Calculated properties

1. bare (010) β-Ga2O3, surface Ga atom (bonded to H and 3 O; 0.2 Å below the adsorbate-free surface's top heavy atom) beside reacted B2H6 (split into B2H5 (on O) and H (on Ga)), coverage 0.73 per nm²: r2SCAN+rVV10 (remark: the surface is metastable, as it has a lower form; other products may be lower) bond length Ga-H 1.53 Å, shortest bond length Ga-O 1.79 Å, longest bond length Ga-O 2.02 Å